First-principles data

At the BLYP level, the (0001) surface of K4PdAs2 (space group R-3m) (9.2 Å film) shows a computed band gap of 0.00 eV.

At the mBEEF level, a neutral vacant sulfur site (Va_S) in a sheet of MnS2 (manganese disulfide) (calculated in a cell of 36 atoms) shows a net spin magnetic moment per cell of 38 μ_B and a highest spin moment of any atom of 3.639 μ_B.

At the DFT-HSE06 level, Hg4Zn2Se3Te2S (space group Cm) shows a computed band gap of 0.00 eV.

At the DFT-PBEsol level, As substituting for S (3-fold site) in U2FeS5 (space group C2/c) (1 in 20) shows an a-axis lattice constant of 14.27 Å, a cell parameter along the b axis of 5.653 Å, a c-axis lattice parameter of 6.900 Å, a doped-site bond distance d_avg, averaged over the 3 nearest neighbours of 2.660 Å and a per-atom volume change ΔV/V0 of -0.064 %.

At the DFT-r2SCAN level, hydrogen substituting for oxygen (H_O) (site 1 of 4) in β-barium orthotitanate (substitution level 1/16) shows a net spin magnetic moment per cell of 1 μ_B and a highest spin moment of any atom of 0.368 μ_B.

At the rev-vdW-DF2 level, a sheet of Mo2Se3Te (space group P2/m) (3 layers) shows a cleavage energy of 0.38 J/m^2.

At the DFT-PBEsol level, HfGeO4 (hafnium germanate) (space group I41/amd, tetragonal) shows an elastic stiffness c33 of 464.0 GPa, an elastic stiffness c44 of 92.22 GPa, a maximum phonon frequency at Γ (simulation cell) of 896.9 cm-1, a Hill-averaged Poisson ratio of 0.315, a longitudinal acoustic velocity (polycrystalline average) of 6.686 km s⁻¹ and an aggregate shear-wave velocity VS of 3.475 km s⁻¹.

According to DFT-r2SCAN, a neutral nickel antisite on the gallium site (Ni_Ga) (11-fold site) in MgNi6Ga8 (space group R-3, rhombohedral) (calculated in a cell of 30 atoms) has a density of states N(E) averaged over approximately EF ± 0.4 eV of 0.425 states/eV per atom.

According to DFT-r2SCAN, a neutral vacant oxygen site (Va_O) (next to 1 Sn) in Ba4LaSn3O12 (space group Im-3m, cubic) (40-atom supercell, elemental reference states) (remark: doubtful: it includes the strain energy of another functional's geometry) has a defect formation enthalpy ΔHf of 0.34 eV.

At the DFT-r2SCAN level, PtBr3 (platinum tribromide) (space group C2/c, monoclinic) shows a me* of 0.55 m_e.

According to LAK, K3Ag3As2 (space group R-3m, rhombohedral) has a computed band gap of 1.57 eV.

At the DFT-PBEsol level, Mg3Pd3In (space group R-3m, rhombohedral) shows a density of states N(E) averaged over approximately EF ± 0.4 eV of 0.356 states/eV per atom.

At the r²SCAN+rVV10 level, the (1 0 0) facet of Ni3Si (trinickel silicide) (space group I4/mmm, tetragonal) (7.0 Å slab) shows a vacuum work function of 4.84 eV.

According to DFT-r2SCAN, selenium substituting for phosphorus (Se_P) (site 4 of 4) in Zr7P4 (space group P-1, triclinic) (substitution level 1/16) has a density of states N(E) averaged over approximately EF ± 0.4 eV of 0.598 states/eV per atom.

According to HISS, Te substituting for Br (6-fold site) in RbLiBr2 (space group P4/nmm) (1 in 16) has a net spin magnetic moment per cell of 1 μ_B and a highest spin moment of any atom of 0.538 μ_B.

At the DFT-PBEsol level, Ru2Pt2NiAl5 (1 1 0) (space group P4/mmm, tetragonal) (6.4 Å slab) (remark: doubtful) shows a density of states N(E) averaged over approximately EF ± 0.2 eV of 0.495 states/eV per atom.

At the DFT-HSE06 level, ScMnGe (space group I4/mmm) (remark: doubtful: it includes the strain energy of another functional's geometry) shows an E_f of -0.41 eV atom⁻¹.

At the PET-OMAD-S (machine-learned potential) level, neutral interstitial cadmium (Cd_i) in ordered Cd0.25Hg0.25Zn0.5Se (space group P-42m, tetragonal) (32-atom supercell, elemental reference states) shows a defect formation enthalpy ΔHf of 1.54 eV.

At the DFT (LDA) level, RhZn8 (space group I4/mmm, tetragonal) shows a density of states N(E) averaged over approximately EF ± 0.2 eV of 0.261 states/eV per atom.

According to DFT-r2SCAN, a neutral vacant aluminum site (Va_Al) (next to 2 P and 2 Sb) in ordered AlP0.2Sb0.8 (space group Imm2, orthorhombic) (70-atom supercell, elemental reference states) has a defect formation enthalpy ΔHf of 3.13 eV.

According to DFT-PBEsol, ZrNi4Cu (space group F-43m) has a density of states N(E) averaged over approximately EF ± 0.4 eV of 0.719 states/eV per atom.

At the DFT-PBEsol level, CaLaAgTe3 (space group P21/m, monoclinic) shows a harmonic mean of the directional hole effective masses of 0.353 m_e.

According to DFT-PBEsol, a neutral vacant hydrogen site (Va_H) (2-fold site) in Ba2CdH6 (space group I4/mmm, tetragonal) (36-atom supercell, elemental reference states) has a defect formation enthalpy ΔHf of 0.70 eV.

At the r²SCAN+rVV10 level, niobium substituting for germanium (Nb_Ge) in orthorhombic germanium monosulfide (substitution level 1/16) shows a net spin magnetic moment per cell of 3 μ_B and a highest spin moment of any atom of 1.693 μ_B.

According to optB88-vdW, CaRu2P2 (space group I4/mmm, tetragonal) has a density of states N(E) averaged over approximately EF ± 0.4 eV of 0.298 states/eV per atom.

According to AM05, Sb substituting for S in AgCNS (space group Pnnm) (1 in 16) has a net spin magnetic moment per cell of 1 μ_B and a highest spin moment of any atom of 0.196 μ_B.

According to DFT-PBEsol, iron substituting for nickel (Fe_Ni) in NiAgAl2 (space group P4/mmm, tetragonal) (substitution level 1/8) has a density of states N(E) averaged over approximately EF ± 0.4 eV of 0.319 states/eV per atom, a spin polarization around the Fermi energy of -0.51 % and a highest spin moment of any atom of 0.312 μ_B.

According to mBEEF, Fe substituting for Ni in NiSnO3 (space group R3c) (1 in 8) (remark: doubtful: it includes the strain energy of another functional's geometry) has a ΔE_sub of 0.15 eV.

According to MACE-MPA-0 (machine-learned potential), Cu7Zn2Ga2 (space group Imm2) (remark: without LO-TO splitting) has a highest Γ-point phonon frequency of 238 cm-1.

According to DFT-PBEsol, cadmium substituting for indium (Cd_In) (site 4 of 5) in In5Ga2As7 (space group Cm, monoclinic) (substitution level 1/15) has a computed E_gap (HOMO-LUMO) of 0.000 eV.

At the rev-vdW-DF2 level, SbP3S6 (space group Pmc21, orthorhombic) shows an E_f of -0.18 eV atom⁻¹.

According to MACE-MPA-0 (machine-learned potential), Lu2SnGeO7 (space group Imma, orthorhombic) has a Voigt–Reuss–Hill shear modulus of 108.0 GPa, a Young's modulus (Voigt–Reuss–Hill average) of 275.3 GPa, a maximum phonon frequency at Γ (simulation cell) of 738.0 cm-1, an energy of mixing ΔE_mix (reference states: Lu2Sn2O7 and Lu2Ge2O7, both in space group Fd-3m) of 3.471 meV per atom, a Hill-averaged Poisson ratio of 0.275 and a longitudinal acoustic velocity (polycrystalline average) of 6.445 km s⁻¹.